We ran LDA on RhZnF6 (space group R-3, #148) and found that its magnetic moment is 0.12 μB/atom.
When Al2Au2Li2Sr (space group R-3m, #166) is calculated with HSE06, the volume is 21.3 Å³/atom.
We ran PBEsol on CrTa7 (space group C2/m, #12) and found that its density of states within about 0.2 eV of the Fermi level is 1.145 states/eV per atom.
We ran PBEsol+DMFT on PdPt5 (space group P4/mmm, #123) and found that its largest lasting moment of a d shell in the paramagnet is 0.078 μB, its largest instantaneous moment of a d shell is 0.752 μB and its mass enhancement of the quasiparticles is 1.016.
We ran GW (G0W0@PBE) on CaTeO4 (space group I41/a) and found that its calculated smallest direct gap is 4.167 eV.
When 8H-SiC (+5.4% shear strain between [11-20] and [1-100]) is calculated with G0W0+BSE, the median energy of the optical transitions is 7.392 eV.
When In2Al3CuSe8 (space group P-4, #81) is calculated with PBEsol (remark: doubtful), the hole mass (harmonic mean over directions) is 1.188 m_e.
We ran rev-vdW-DF2 on Sc2CI2 (space group P-3m1) and found that its volume is 22.9 Å³/atom.